1. orthorhombic FeTi2NbO8 (#38): PBEsol+U, on the structure from r2SCAN+U ion-clamped dielectric constant 7.64